Calculated properties

| Formula | Space group | Case | Method | Remark | Result |
|---|---|---|---|---|---|
| NdNiSi2 | Cmcm | - | r²SCAN | - | mean energy for a set of vacant lattice sites 1.88 eV |
| CuCdAlTe3 | Cc | (010)-oriented surface | r²SCAN | - | valence band maximum below the vacuum level 4.75 eV |
| TbBiO2Cl2 | P4mm | - | r²SCAN+rVV10 | - | shear elastic modulus 44 GPa; E 112 GPa |
| CeNi2GeN | Cmcm | - | r²SCAN | - | atomic volume 13.8 A^3/atom |
| Ca8Mg8ZrO4(AsO4)7F8 | C2 | (100)-oriented surface | r²SCAN | - | surface energy per unit area 1.05 J/m² |
| Tl4As2S5 | Cm | - | r²SCAN+rVV10 | with spin-orbit coupling | E_hull (compound itself excluded from the hull) 41 meV atom⁻¹ |
| LaNi4Pt | Cmmm | (110)-oriented surface | r²SCAN | - | surface energy per unit area 1.91 J/m² |
| orthorhombic CaZrO3 | Pnma | - | r²SCAN | - | dimensionless Fröhlich parameter α (electrons) 2.77; large-polaron binding energy Ep (electrons) 213.4 meV; large-polaron mass m_pol (electrons) 1.644 m_e; dimensionless Fröhlich parameter α (holes) 3.83; Fröhlich polaron binding energy for holes 303.0 meV; high-frequency dielectric constant ε∞ used in the polaron model 4.27 |
| Ag3SnTe4 | I-42m | - | r²SCAN | - | net spin moment 0.00 μB/atom |
| Pt9Ag17Sn | R3m | (10-11) surface | r²SCAN | - | surface energy per unit area 1.06 J/m² |
| Zr4CN3 | R-3m | (01-18) surface | the study of adsorption in BEEF-vdW (on RPBE's structures) | - | BEEF-vdW uncertainty in the adsorption energy of CO 0.20 eV |
| MnCuGa | P6_3/mmc | - | r²SCAN | - | net spin moment 0.00 μB/atom |